Simulation summary

- As₃Se₄ (space group R3̄m, rhombohedral): rVV10 mean atomic volume 24.2 Å^3/atom
- ilmenite-type SnCaO₃, Cd replacing Sn (Cd_Sn), sublattice concentration 1/6: rev-vdW-DF2 total spin magnetic moment of the cell 2 Bohr magnetons, largest atomic spin magnetic moment 0.270 Bohr magnetons
- Ni6In2SnSb (space group P-6m2): DFT-r2SCAN mean atomic volume 15.4 Å^3/atom
- SrBa₂S₃ (space group Immm, orthorhombic): PET-MAD-S 1.6 (machine-learned potential) formation energy from the elements -2.48 eV per atom
- ordered In₀.₅Al₀.₅P₀.₇₅As₀.₂₅ (space group Cmm2, orthorhombic), neutral Al-on-In antisite (Al_In), periodic cell with 32 atoms: DFT-HSE06 theoretical widest gap in the density of states around EF 1.976 eV, theoretical energy gap between occupied and unoccupied states 1.976 eV
- CuCa₂O₃ (space group Immm, orthorhombic): vdW-DF-C09 electronic density of states near the Fermi level (within about 0.4 eV) 0.125 states/eV per atom
- Mo2SeTe3 (space group Cm), sheet, 3 layers: r2SCAN+rVV10 (remark: doubtful) ionisation energy 5.33 eV
- SnAg₂BeSe₄ (space group I4̄2m, tetragonal), B replacing Be (B_Be), sublattice concentration 1/4: vdW-DF3-opt2 (remark: doubtful: it includes the strain energy of another functional's geometry) ΔE_sub 1.81 eV
- NbSeI(110) surface (space group F4̄3m, cubic), 9.4 Å thick layer: DFT-HSE06 theoretical smallest direct gap 0.410 eV
- W4Mo (space group I4/m), neutral W-on-Mo antisite, 25-atom cell, W-rich: PET-OMat-S (machine-learned potential) ΔEf 0.00 eV
- Cs4Au2AsBi (space group Amm2), neutral As vacancy, 32-atom cell: DFT-PBEsol (remark: doubtful: the moment doesn't fit the electron count, so bands are partly filled on this k-mesh) total spin magnetic moment of the cell 0.728 Bohr magnetons, largest atomic spin magnetic moment 0.024 Bohr magnetons
- RhIrCa₂O₆ (space group C2/m, monoclinic): MACE-MPA-0 (machine-learned potential) formation energy from the elements -1.85 eV per atom